First-principles data

Task: estimate the PBEsol ΔSCF on r2SCAN+rVV10 geometries result for a surface Ga atom (bonded to 4 O; 1.7 Å below the adsorbate-free surface's top heavy atom; one of 2 alike) beside the adsorbed product of the step O-H* + O-Mg(C5H5)* → (O)2Mg* + CpH (earlier: MgCp2 binds at O-H and loses Cp as CpH) on non-crystalline InGaZnO₄ carrying 6.9 OH per nm² of surface (adsorbate coverage of 0.86 per nm²) (remark: its lab check passed, but had no case like this; one small patch, and a learned potential made the glass; the surface is metastable, as it has a lower form; its calibration, in a metal, may not carry over; the product may have lower forms).
Answer: core-level Ga 2p3/2 binding energy (from the vacuum level of the adsorbate-free surface, calibrated to one measured line) 1121.44 eV

Q: What does PBEsol ΔSCF on r2SCAN+rVV10 geometries give for NH₂-terminated GaN(0001) with NH₃ replacing NH₂ on one in four of the top Ga atoms (remark: its lab check passed, but had no case like this; the slab has an unscreened polarization field; its calibration, in a metal, may not carry over)?
A: The core-level Ga 2p3/2 binding energy (interior line, about 6 Å deep, from the vacuum level, calibrated to one measured line) is 1120.78 eV.